Calculated properties

Compound, Symmetry, Method, Modulus of elasticity in shear [GPa], E [GPa]
mcconnellite (cuprous chromite), -, r2SCAN+U+rVV10, 56, 153
AgCdAlS3, Cm, r2SCAN+rVV10, 17, 47
Cd4TeS3, P-43m, r2SCAN+rVV10, 15, 41
YZr15Si16, Cm, DFT-r2SCAN, 94, 233
Sr2TeS, R-3m, DFT-r2SCAN, 28, 68
NiAuBi3, P21/m, DFT-PBEsol, 18, 49
CaAg2, Imma, DFT-r2SCAN, 17, 47
Zr2AlN MAX phase, -, DFT-PBEsol, 101, 247
Sc3MoN4, C2/m, DFT-r2SCAN, 174, 416
gallium(II) sulfide, R-3m, r2SCAN+rVV10, 23, 57
Hf2ZrNi4Si4, Immm, DFT-r2SCAN, 122, 301
RhGeTe4, C2/m, r2SCAN+D4, 22, 59
Sc2FeIr5B2, P4/mbm, DFT-r2SCAN, 117, 304
TiV2C2, R-3m, DFT-r2SCAN, 140, 351
Li2CoSiO4, Pmn21, r2SCAN+U, 50, 128
SrTm7Ta8C16, P-1, DFT-r2SCAN, 160, 386
Mg3UN4, P2/c, DFT-r2SCAN, 76, 195
HfPtGe, Pnma, DFT-PBEsol, 89, 232
Zr3CBi, Cmcm, r2SCAN+rVV10, 68, 174
Zr3IrN, Cmcm, DFT-r2SCAN, 82, 214
Ta3Sb, Pm-3n, DFT-r2SCAN, 92, 239
Sm2CoC, Immm, DFT-r2SCAN, 32, 81
chalcopyrite cadmium silicon phosphide, -, r2SCAN+rVV10, 42, 109
HgCd2O3, Immm, DFT-r2SCAN, 34, 94